DFT-r2SCAN run on MnFeZnGa (I-4m2) finished: Mn–Fe nearest-neighbor distance = 2.62 Å, Zn–Ga nearest-neighbor distance = 2.62 Å
DFT-r2SCAN run on Fe3Co (P-1) finished: Fe–Co nearest-neighbor distance = 2.44 Å, first-neighbor distance r(Fe–Fe) = 2.44 Å
r²SCAN+rVV10 run on C8H16N6S2 (C2/c) finished: H–N nearest-neighbor distance = 1.02 Å, C–H nearest-neighbor distance = 1.09 Å, C–N nearest-neighbor distance = 1.31 Å, C–S nearest-neighbor distance = 1.67 Å
DFT-r2SCAN run on HfNbC (Pmn2_1) finished: Nb–C nearest-neighbor distance = 2.20 Å, Hf–C nearest-neighbor distance = 2.26 Å
DFT-r2SCAN run on CaPdGa2Al (Imm2) finished: Pd–Al nearest-neighbor distance = 2.50 Å, Pd–Ga nearest-neighbor distance = 2.50 Å, Ca–Ga nearest-neighbor distance = 3.16 Å
r²SCAN+U run on LiCa3FeO6 (R-3c) finished: Fe–O nearest-neighbor distance = 1.86 Å, Li–O nearest-neighbor distance = 2.16 Å, Ca–O nearest-neighbor distance = 2.35 Å
r²SCAN+rVV10 run on La5IrSe4 (I4/mmm) finished: La–Ir nearest-neighbor distance = 2.75 Å, La–Se nearest-neighbor distance = 3.05 Å
r²SCAN+U run on BaGa3Cr9O19 (P63mc) finished: Ga–O nearest-neighbor distance = 1.84 Å, Cr–O nearest-neighbor distance = 1.91 Å, Ba–O nearest-neighbor distance = 2.81 Å